DFT results

oxygen interstitial (O_i) in amorphous In-Zn oxide with In:Zn = 1:1, at a site where it rests at charge 0 as a peroxide ion, with O bonded to Zn at 1.99 Å, Zn at 2.16 Å, In at 2.21 Å, and O bonded to Zn at 2.12 Å, Zn at 2.19 Å, In at 2.30 Å by r2SCAN meta-GGA (remark: a learned potential made the glass; not checked against measurements, and a related check on crystals missed; a single hole may be bound too weakly; one site in one model; includes a lasting rearrangement of the glass) -> (0/-) acceptor level below the conduction band 0.32 eV, (-/2-) double acceptor level below the conduction band 0.56 eV, (-/2-) double acceptor level above the valence band 0.43 eV